DFT results

amorphous HfO2 with 6.7 OH per nm², surface Hf atom (bonded to 6 O, and to Cl of the adsorbate; 1.4 Å below the adsorbate-free surface's top heavy atom) beside intact adsorbed SiMeCl3, coverage 0.84 per nm² / r²SCAN ΔSCF on r²SCAN+rVV10 geometries (remark: its lab check passed, but had no case like this; one small patch, and a learned potential made the glass; its calibration, in a metal, may not carry over; at best metastable, as a reacted form is lower; a bond of the surface opens; less sure for a transition metal in a compound) / E_B(Hf 4f7/2) (adsorbate-free surface E_vac = 0, calibrated to one experimental line): 21.25 eV